First-principles data

With r²SCAN, we obtain for In2O3 [Pbca] (+2.25% shear strain between [100] and [001]) a strain energy Es of 1.586 meV atom⁻¹ and a τ_shear of 1.802 GPa.